r²SCAN+D4 run on lanthanum dibromide [R3m], (0001) plane strained biaxially by +2.4%, remaining dimensions unchanged finished: average v_F = 0.959 10⁵ m/s, strain energy per atom = 7.573 meV per atom, avg. in-plane stress (+ = tension) = 1.389 GPa
SG4 run on IrAl₃ [P-3m1] (remark: doubtful) finished: average v_F = 5.541 10⁵ m/s
HSE run on TaPd₂Zn [P4/mmm] (remark: doubtful) finished: average v_F = 6.958 10⁵ m/s
HSE run on MgGa3 [Pm-3m] (remark: doubtful) finished: average v_F = 13.27 10⁵ m/s
vdW-DF3-opt2 run on Zr₂AuCu [P4/mmm] finished: average v_F = 2.608 10⁵ m/s
r²SCAN-L run on Nb2PtNi [P4/mmm] (remark: doubtful) finished: average v_F = 4.395 10⁵ m/s
GGA-PBEsol run on Zr₃Te [P4/mmm] (remark: doubtful) finished: average v_F = 3.008 10⁵ m/s
GGA-PBEsol run on MgWRh2 [P4/mmm], +3% biaxial strain in the (100) plane (remark: doubtful) finished: average v_F = 4.871 10⁵ m/s, strain energy per atom = 24.82 meV per atom
MN12-SX run on Pd3Ag [Pm-3m], -0.75% biaxial strain in the (001) plane (remark: doubtful) finished: average v_F = 6.040 10⁵ m/s
WC run on TaSi [Cmcm] (remark: doubtful) finished: average v_F = 5.519 10⁵ m/s
LDA run on NbMo3 [P4/mmm] (remark: doubtful) finished: average v_F = 6.888 10⁵ m/s
revTPSS run on W2RuNi [Pmm2], -1% uniaxial strain along [001] finished: average v_F = 3.560 10⁵ m/s